DFT results

| Compound | Space group | System | Method | Remark | Result |
|---|---|---|---|---|---|
| NaLi2MoO4 | No. 121 | on the lattice of NaLi2CrO4 | r²SCAN | - | average nearest-neighbour interatomic distance 1.914 Å; ⟨d⟩ from the Mo site to its 4 NNs 1.836 Å |
| ScSiIO6 | P312 | - | r²SCAN | doubtful: two programs disagree under PBEsol | average nearest-neighbour interatomic distance 1.892 Å |
| FeCd2SeTe2 | C2/m | - | PBEsol | doubtful: the cells may differ in a second way, such as a distortion that only some of them made, so their differences needn't come from the stated change | average nearest-neighbour interatomic distance 2.612 Å; cell parameter a 7.145 Å; b lattice parameter 12.16 Å; cell length c 7.133 Å; conventional-cell β 113.7 degrees; ⟨d⟩ from the Cd site to its 6 NNs 2.958 Å |
| PS2 | No. 5 | on the lattice of AsS2 | HSE06+D3 | - | average nearest-neighbour interatomic distance 2.102 Å; ⟨d⟩ from the P site to its 3 NNs 2.139 Å |
| NiPtAg4Cu10 | No. 6 | +3% uniaxial strain along [001], other dimensions held | r²SCAN | - | average nearest-neighbour interatomic distance 2.588 Å; minimum first-shell distance around Ag 2.657 Å; maximum distance from Ag to its first-shell neighbors 2.977 Å |
| CrIr | No. 123 | on the lattice of VIr | r²SCAN | - | average nearest-neighbour interatomic distance 2.660 Å; ⟨d⟩ from the Cr site to its 12 NNs 2.688 Å |
| MgZr4N5 | Immm | +3% biaxial strain in the (001) plane, other dimensions held | r²SCAN | - | average nearest-neighbour interatomic distance 2.309 Å; minimum first-shell distance around Mg 2.320 Å; maximum distance from Mg to its first-shell neighbors 2.335 Å |
| YGe3 | No. 63 | +2% biaxial strain in the (100) plane, other dimensions held | r²SCAN | - | average nearest-neighbour interatomic distance 2.637 Å; minimum first-shell distance around Y 3.011 Å; maximum distance from Y to its first-shell neighbors 3.302 Å |